Simulation summary

Gd-doped wurtzite Al0.83Sc0.17N with Gd on 8.33% of cation sites, stress-free, one quasi-random Al36Sc8Gd4N48 cell; r²SCAN+rVV10; mean Born effective charge of N (perpendicular to c) -2.72 e; mean Born effective charge of N (along c) -2.88 e
reaction 1/6 AlH3(N(CH3)3)(g) + IrCl(CO)3(g) → Ir(s) + 1/6 AlCl3(g) + 1/6 N(CH3)3(g) + 3 CO(g) + 1/2 HCl(g); r²SCAN+rVV10//rev-vdW-DF2 (remark: this method missed its lab check, putting depositions too far uphill); electronic reaction energy 1.51 eV; reaction free energy with each gas at 1 bar (200 °C) -0.37 eV; reaction free energy with each gas at 1 bar (300 °C) -0.72 eV; reaction free energy with each gas at 1 bar (400 °C) -1.08 eV
NH3 adsorbed on Co/Si-terminated CoSi(100); rev-vdW-DF2; zero-point energy change on adsorption 0.12 eV; net Bader charge on the adsorbate 0.13 e; work function change on adsorption (one adsorbate per 1.17 nm²) -0.76 eV; highest harmonic wavenumber of the adsorbate 3444 cm-1
EtSH adsorbed on α-quartz SiO2(0001) with 9.7 geminal silanols per nm², coverage 0.70 per nm², intact; RPA+rSE@PBEsol//r²SCAN+rVV10 (remark: the same calculation in CCSD(T)-corrected RPA+rSE missed its lab check); adsorption energy (negative if bound) -0.37 eV
periodic bulk crystal of HfF4 (space group C2/c), etch reaction HfF4(s) + HCl(g) → HfF3Cl(g) + HF(g); ωB97M-V//r²SCAN+rVV10 (remark: only r2SCAN+rVV10 has a lab check's verdict); overall reaction energy per atom removed 2.95 eV
ZrSiO4 (space group I41/amd), interstitial H; hybrid DFT (HSE06) (remark: a lower state may be missing; the host's gap may be too narrow); transition level above valence band (+1/-1) 4.71 eV; transition level below conduction band (+1/-1) 1.73 eV
otherwise H-covered Si(001)-2×1, reaction Cl* + H* → HCl(g) (recombinative desorption) at the two atoms of one dimer (Si-Cl and Sn-H), 2.36 nm² cell; r²SCAN+rVV10 (remark: not checked against measurements); reaction energy (to the separated products) 2.33 eV; reaction energy (to the adsorbed products, before desorption) 2.00 eV; desorption energy of the gaseous product 0.32 eV
the reaction NH2* → NH* + H* on Al-terminated γ-TiAl(110); r²SCAN+rVV10//rev-vdW-DF2 (remark: not checked against measurements; the slab's lower magnetic state isn't used); reaction energy (each species adsorbed separately) -0.66 eV
isolated neutral Ti–Rh diatomic system, lowest electronic state found, classical scattering by the repulsive part of the potential, by centre-of-mass energy; scalar-relativistic r²SCAN (remark: not checked against measurements); momentum-transfer cross section (at 100 eV) 3.62 Å²; momentum-transfer cross section (at 300 eV) 2.36 Å²; momentum-transfer cross section (at 1000 eV) 1.35 Å²; momentum-transfer cross section (at 3000 eV) 0.692 Å²
bare Mo(110) versus amorphous Si3N4 with 4.3 NH2 and 4.3 NH per nm², initial uptake of dicarbonyl(methylcyclopentadienyl)(nitrosyl)molybdenum after the inhibitor acetic acid (100 Pa; a full layer wherever it stays), precursor at 10 Pa; transition-state theory on r²SCAN+rVV10 (no better than guessing on published processes) (remark: this method missed its lab check on sticking probabilities; first steps on ideal surfaces, not a film's selectivity; one patch of a glass that a learned potential made; the slab has a lower form; this approach missed its lab check on selectivity; uptake on Si3N4 may be too high); log10 of the uptake rate on Mo(110) over that on Si3N4 (150 °C) 19.7
low-density a-InGaZnO4 (ρ = 5.24 g/cm³), O atom (bonded to 2 In and 1 Ga; 3.77 Å from the defect) at an O vacancy (charge +2; the missing O was bonded to 1 Ga and 2 Zn; nearest metals Zn at 1.9 Å, Zn at 2.0 Å, Ga at 2.2 Å, Zn at 3.3 Å and Ga at 3.5 Å); DFT (r2SCAN) (remark: not checked against measurements; a learned potential made the glass; without the cell's charged background, about 0.2 eV higher per unit of positive charge; with the core hole its sign may differ); initial-state O 1s binding-energy shift (relative to its element's mean in the defect-free film) -0.50 eV; initial-state O 1s binding-energy shift (relative to the same atom without the defect) 0.12 eV
CH2C(O)O* fragmentation step giving CH2* + CO2* on an Ru(0001) slab; r²SCAN+rVV10//rev-vdW-DF2 (remark: not checked against measurements); reaction energy (each species adsorbed separately) 0.27 eV
decomposition of surface-bound CH3I to surface-bound CH3 and iodine adatom on Rh(111); harmonic transition-state theory on rev-vdW-DF2 (remark: this method missed its lab check on barriers); log10 of the forward rate constant in s⁻¹ (200 °C) 8.7; log10 of the forward rate constant in s⁻¹ (300 °C) 9.3; log10 of the forward rate constant in s⁻¹ (400 °C) 9.8; log10 of the backward rate constant in s⁻¹ (300 °C, per site at unit coverages) -2.5; log10 of the reaction probability per collision from the gas (300 °C) 0.0
decomposition of surface-bound NH2NH to surface-bound NHNH and hydrogen adatom on W(110); harmonic transition-state theory on rev-vdW-DF2 (remark: this method missed its lab check on barriers); log10 of the forward rate constant in s⁻¹ (200 °C) 4.8; log10 of the forward rate constant in s⁻¹ (300 °C) 6.4; log10 of the forward rate constant in s⁻¹ (400 °C) 7.5; log10 of the backward rate constant in s⁻¹ (300 °C, per site at unit coverages) -2.4
amorphous Si3N4 with 4.3 NH2 and 4.3 NH sites per square nanometer on which Mo(cht)(CO)3 has released CO to leave adsorbed Mo(cht)(CO)2, reaction Mo(cht)(CO)2* + H2 → Mo(cht)(CO)(H2)* + CO, 1.16 nm² cell, gas at 10 Pa; transition-state theory on ωB97M-V//r²SCAN+rVV10 (remark: not checked against measurements; its edge-sharing tetrahedra may be unusually reactive; one patch of a glass that a learned potential made; the slab has a lower form; with estimated vibrations); log10 of the net rate per site in s⁻¹, ignoring competing reactions (150 °C) -18.4; log10 of the net rate per site in s⁻¹, ignoring competing reactions (250 °C) -14.2; log10 of the net rate per site in s⁻¹, ignoring competing reactions (350 °C) -11.4; log10 of the net rate per site in s⁻¹, ignoring competing reactions (450 °C) -9.3
hydroxylated α-Al2O3(0001), with 15.3 bridging OH per nm², ordered monolayer of the aminosilane C22H49NSi (O-H* + R-SiMe2(NMe2) → O-SiMe2R* + HNMe2, R = octadecyl), 2.56 molecules per nm², 2 per cell; rev-vdW-DF2 (remark: this kind of calculation missed its lab check; such tilts were far too large); mean tilt of the tails from the surface normal 60 degrees